DFT results

An N atom (bonded to 2 C and Mo; 1.8 Å above the adsorbate-free surface's top heavy atom) of intact adsorbed Mo(NMe2)4 on amorphous Si3N4 bearing 4.3 NH2 groups and 4.3 NH groups per square nanometer (surface coverage 0.86 nm⁻²) was studied in r2SCAN ΔSCF on r2SCAN+rVV10 geometries (remark: not checked against measurements; one small patch, and a learned potential made the glass; the surface is metastable, as it has a lower form; partly dissociated, with a bond stretched by over 18%; a bond of the surface opens), where its core-level N 1s binding-energy shift (relative to N bonded to 2 C and Mo in gaseous Mo(NMe2)4) equals -0.47 eV, its initial-state part of the N 1s shift (relative to N bonded to 2 C and Mo in gaseous Mo(NMe2)4) equals 0.45 eV and its final-state (screening) part of the N 1s shift (relative to N bonded to 2 C and Mo in gaseous Mo(NMe2)4) equals -0.92 eV.
A P substitutional on N adjacent to a P substitutional on N (P_N–P_N) in wurtzite gallium mononitride (charge 0, atom: N with 4 Ga at 1.92 to 1.95 Å, 3.3 Å from the defect) was studied in PBEsol ΔSCF on r2SCAN geometries (remark: such values missed their lab check), where its core-level N 1s binding-energy shift (relative to the perfect crystal) equals -0.09 eV.
An N atom (bonded to 4 Si at 1.82 to 1.89 Å; 4.4 Å from the defect's centre; 1.7 Å into the amorphous Si3N4 from the interface) at an O vacancy (charge +2; 1.4 Å into the amorphous SiO2 from the interface) in a stack of SiO2 on Si3N4 was studied in r2SCAN ΔSCF on HSE06 geometries (remark: atoms' shifts narrowly missed their lab check; one small model of the interface), where its core-level N 1s binding-energy shift (relative to the same atom without the defect) equals 2.39 eV.
Within PBEsol ΔSCF on r2SCAN+rVV10 geometries, an N atom (in C8H25N4Zr; bonded to 2 C and Zr; one of 3 alike) of reacted Zr(NMe2)4 (turned into C8H25N4Zr (with H from the slab, on O)) on (2×1)-reconstructed Si(100) surface with one Si–OH and one Si–H per dimer, all Si–OH on the same side of the row (surface coverage 0.85 nm⁻²) (remark: not checked against measurements; other products may be lower) is found to have a core-level N 1s binding-energy shift (relative to N bonded to 2 C and Zr in gaseous Zr(NMe2)4) of -0.51 eV.
Within r2SCAN ΔSCF on r2SCAN+rVV10 geometries, an N atom (bonded to 2 H and C, and to Hf of the surface; donating an H bond to O) of intact adsorbed aniline on bare (-111) surface of monoclinic HfO2 (surface coverage 0.76 nm⁻²) (remark: not checked against measurements) is found to have a core-level N 1s binding-energy shift (relative to N bonded to 2 H and C in gaseous aniline) of 0.14 eV, an initial-state part of the N 1s shift (relative to N bonded to 2 H and C in gaseous aniline) of 1.52 eV and a final-state (screening) part of the N 1s shift (relative to N bonded to 2 H and C in gaseous aniline) of -1.38 eV.
An N atom (in C2H6N; bonded to 2 C, and to Al of the surface) of reacted SiMe2(NMe2)2 (split into C4H12NSi (on Al and N) and C2H6N (on Al)) on bare AlN(10-10) (coverage 1.08 per nm²) was studied in r2SCAN ΔSCF on r2SCAN+rVV10 geometries (remark: not checked against measurements; other products may be lower), where its core-level N 1s binding-energy shift (relative to N bonded to 2 C and Si in gaseous SiMe2(NMe2)2) equals -1.23 eV, its initial-state part of the N 1s shift (relative to N bonded to 2 C and Si in gaseous SiMe2(NMe2)2) equals 0.04 eV and its final-state (screening) part of the N 1s shift (relative to N bonded to 2 C and Si in gaseous SiMe2(NMe2)2) equals -1.27 eV.
An N atom (bonded to 5 Ti at 1.98 to 2.35 Å; 2.5 Å from the defect's centre; in the electrode's outer plane) at interstitial N (1.7 Å into the monoclinic HfO2(010) from the electrode's outer plane) in a stack of monoclinic HfO2(010) between TiN(001) electrodes with 3.7 more O per nm² was studied in r2SCAN ΔSCF (remark: atoms' shifts narrowly missed their lab check; one small model of the interface; includes a wider rearrangement of the stack), where its core-level N 1s binding-energy shift (relative to the same atom without the defect) equals -0.31 eV.
Within r2SCAN ΔSCF, a Li interstitial defect adjacent to a N substitutional on O (Li_i–N_O) in alpha-quartz silicon(IV) oxide (P3_221, No. 154) (charge 0, atom: N with 2 Si at 1.63 Å and 1 Li at 1.93 Å, part of the defect) (remark: such values missed their lab check) is found to have a core-level N 1s binding-energy shift (relative to N on O's site at charge -1) of 1.50 eV, an initial-state part of the N 1s shift (relative to N on O's site at charge -1) of 1.43 eV and a final-state (screening) part of the N 1s shift (relative to N on O's site at charge -1) of 0.07 eV.
An N atom (bonded to 3 Si at 1.73 to 1.78 Å; 0.4 Å into the Si from the interface) in a stack of Si2N2O film on the Si(001) substrate was studied in HSE06 ΔSCF (remark: atoms' shifts narrowly missed their lab check; one small model of the interface; includes this model's interface dipole), where its core-level N 1s binding-energy shift (relative to the mean line inside the amorphous Si2N2O) equals -0.51 eV.
An N atom (bonded to H, C and N, and to Ni of the surface) of intact adsorbed benzotriazole on clean (010) face of orthorhombic NiSi (Pnma, shortest axis b) (surface coverage 0.89 nm⁻²) was studied in PBEsol ΔSCF on r2SCAN+rVV10 geometries (remark: not checked against measurements; the thin slab distorts; the surface is metastable, as it has a lower form), where its core-level N 1s binding-energy shift (relative to N bonded to H, C and N in gaseous benzotriazole, after adding the adsorbate-free surface's work function) equals -1.72 eV.
Within PBEsol ΔSCF on r2SCAN+rVV10 geometries, an N atom (in N2; bonded to N, and to Ru of the surface) of reacted N2O (split into N2 (on Ru) and O (on Al and Ru)) on bare RuAl (110) substrate (surface coverage 1.00 nm⁻²) (remark: not checked against measurements; other products may be lower) is found to have a core-level N 1s binding-energy shift (relative to N bonded to N in gaseous N2O, after adding the adsorbate-free surface's work function) of -3.35 eV.
An N atom (bonded to 2 C and Si, and to Ru of the surface) of intact adsorbed SiH3(NMe2) on Ru(0001), with a quarter layer of O in hcp hollows (2×2) (coverage 0.99 per nm²) was studied in RPBE ΔSCF on r2SCAN+rVV10 geometries (remark: not checked against measurements; at best metastable, as a reacted form is lower), where its core-level N 1s binding-energy shift (relative to N bonded to 2 C and Si in gaseous SiH3(NMe2), after adding the adsorbate-free surface's work function) equals -0.17 eV.